Within rev-vdW-DF2, the reaction H2O* + O* → 2 OH* on Mo/N-terminated β-Mo2N(001) (remark: not checked against measurements) is found to have a reaction energy at infinite separation of the adsorbed species of -0.31 eV.
Within r2SCAN+rVV10, the reaction MoCl5 → MoCl4* + Cl* at a full inhibitor layer of aniline (bound by aniline → C6H6N* + ½ H2; 2.0 per nm²), less one molecule per cell, on Co (0001), bare (supercell area of 1.47 nm²) (remark: not checked against measurements) is found to have an adsorbed-product state energy with respect to the isolated reactants of -5.22 eV.
Within RPBE//rev-vdW-DF2, the reaction dmbd* + O* → CH3C(CH)C(CH2)CH3* + OH* on Ru(0001) (dmbd: 2,3-dimethylbutadiene) (remark: not checked against measurements) is found to have a reaction energy at infinite separation of the adsorbed species of 0.28 eV.
Within RPBE//rev-vdW-DF2, the reaction ring-C6* → chain-C6* on Ru/Si-terminated CsCl-type RuSi(110) (chain-C6: a chain of bare carbon atoms, ring-C6: a ring of bare carbon atoms) (remark: not checked against measurements; the surface itself rearranges) is found to have a reaction energy at infinite separation of the adsorbed species of -0.13 eV.
cleavage of hydrogen from surface-bound C$_{2}$H$_{5}$, with C$_{2}$H$_{4}$ and H both staying adsorbed, on Mo$_{3}$Si(110) terminated by silicon was studied in r2SCAN+rVV10//rev-vdW-DF2 (remark: not checked against measurements), where its reaction energy at infinite separation of the adsorbed species equals 0.74 eV.
the reaction RhCp(CO)2* → Rh(cyclo[CCHCHCHCH])(CO)2* + H* on Rh(111) was studied in r2SCAN+rVV10//rev-vdW-DF2 (remark: this method puts whole depositions too far uphill; a ligand is bound by another atom than usual; the slab's lower magnetic state isn't used), where its reaction energy at infinite separation of the adsorbed species equals -1.12 eV.
Within optB88-vdW//rev-vdW-DF2, the elementary step CH$_{3}$CH$_{2}$CH$_{2}$CH* → CH$_{3}$CH$_{2}$CH$_{2}$C* + H* at the N/Ti-terminated (100) surface of TiN (remark: not checked against measurements) is found to have a reaction energy at infinite separation of the adsorbed species of 0.74 eV.
The reaction AsH3(g) → AsH2* + H* (dissociative adsorption) at two neighbouring rebonded atoms at a step's foot (bare Si and bare Si) on clean Si(001)-(2×1) with rebonded SB steps (surface supercell of 4.73 nm²) was studied in RPBE//r2SCAN+rVV10 (remark: not checked against measurements; a structure isn't fully relaxed; its electronic state is in doubt; the steps were kept buckled, though a level form with spins is lower in some methods), where its energy of the product relative to the separated reactants equals -1.99 eV.
the reaction MoO(CH3)Cl* → MoOCl* + CH3* on Mo(110) was studied in r2SCAN+rVV10//rev-vdW-DF2 (remark: this method puts whole depositions too far uphill), where its reaction energy at infinite separation of the adsorbed species equals -0.66 eV.
The etch step (*O)SiF3 + *Si-F → *O-*Si + SiF4(g) (SiF4 leaving, with a neighbour's F; once the site has reacted with 2 HF) on α-cristobalite SiO$_{2}$(101) with an F coverage of 4.9 nm⁻² (cell area 1.63 nm²) was studied in ωB97M-V//r2SCAN+rVV10 with a CCSD(T) cluster correction (remark: not checked against measurements), where its surface reaction energy before product desorption equals 2.69 eV.
Within RPBE//r2SCAN+rVV10, the etch step *OH + *OH → *O + H2O(g) (H2O forming from OH and a neighbouring OH; once the site has reacted with 2 HBr) on unmodified (001) face of monoclinic-phase HfO$_{2}$ (cell area 1.06 nm²) (remark: not checked against measurements; the initial surface may have a lower form; the product is barely a minimum; the surface is metastable, as it has a lower form) is found to have a surface reaction energy before product desorption of 1.20 eV.
The reaction IiPr → C9H15N2* + H* (by C-H scission; IiPr = 1,3-diisopropylimidazol-2-ylidene) on Cu (111), bare (supercell area of 1.48 nm²) was studied in r2SCAN+rVV10 (remark: not checked against measurements), where its E(adsorbed products) − E(separated reactants), with the surface annealed equals -1.72 eV.